We ran LAK with a full core hole on r2SCAN geometries on an O atom (neighbours Ga at 1.91 Å (which has 5 O), In at 2.06 Å (6 O), In at 2.18 Å (6 O), In at 2.32 Å (6 O); 2.36 Å from the defect) at an O vacancy (charge +2; the missing O was bonded to 3 In and 1 Zn; nearest metals In at 2.3 Å, In at 2.3 Å, Zn at 2.5 Å, In at 2.5 Å and Ga at 3.4 Å) in amorphous phase of In-Ga-Zn-O with 3:2:1 cation stoichiometry (1 eV smearing, energy calibration from the experimental ZnO peak position) (remark: not checked against measurements; a learned potential made the glass; includes a lasting rearrangement of the glass) and found that its O K-edge absorption cross section at the 1st of 3 peaks is 1.20 Mb, its X-ray absorption cross-section σ at the 2nd of 3 O K-edge peaks is 0.78 Mb and its oxygen K-edge X-ray absorption cross section at peak 3 of 3 is 0.55 Mb.
When an O atom (neighbours In at 2.10 Å (which has 5 O), In at 2.12 Å (5 O), In at 2.18 Å (6 O), In at 2.54 Å (6 O)) in amorphous In-Zn oxide (In:Zn = 5:1) (defect-free, quenched sample 4, 1 eV broadening, energy scale calibrated to ZnO's measured peak) is calculated with r2SCAN with a full core hole (remark: not checked against measurements; a learned potential made the glass), the O K-edge absorption cross section at the 1st of 3 peaks is 1.18 Mb, the X-ray absorption cross-section σ at the 2nd of 3 O K-edge peaks is 0.68 Mb and the oxygen K-edge X-ray absorption cross section at peak 3 of 3 is 0.66 Mb.
We ran LAK with a full core hole on r2SCAN geometries on an O atom (neighbours Zn at 1.87 Å (which has 3 O), Zn at 1.89 Å (4 O), Zn at 1.89 Å (4 O), Zn at 2.20 Å (5 O); 3.66 Å from the defect) at an O vacancy (charge +2; the missing O was bonded to 4 Zn; nearest metals Zn at 2.3 Å, Zn at 2.4 Å, Zn at 2.6 Å, Zn at 3.3 Å and Zn at 3.4 Å) in gallium zinc oxide (amorphous, 1 Ga per 5 Zn) (1 eV smearing, energy calibration from the experimental ZnO peak position) (remark: not checked against measurements; a learned potential made the glass) and found that its O K-edge absorption cross section at the 1st of 4 peaks is 0.95 Mb, its X-ray absorption cross-section σ at the 2nd of 4 O K-edge peaks is 0.78 Mb, its oxygen K-edge X-ray absorption cross section at peak 3 of 4 is 0.60 Mb and its σ<sub>abs</sub> at the 4th of 4 O K-edge maxima is 0.48 Mb.
When an O atom (neighbours Ga at 1.81 Å (which has 4 O), Zn at 1.95 Å (4 O), In at 2.19 Å (6 O)) in amorphous In-Ga-Zn oxide (In:Ga:Zn = 1:2:1) (defect-free, quenched sample 7, 1 eV broadening, energy scale calibrated to ZnO's measured peak) is calculated with r2SCAN with a full core hole (remark: not checked against measurements; a learned potential made the glass), the O K-edge absorption cross section at the 1st of 3 peaks is 0.91 Mb, the X-ray absorption cross-section σ at the 2nd of 3 O K-edge peaks is 1.23 Mb and the oxygen K-edge X-ray absorption cross section at peak 3 of 3 is 0.38 Mb.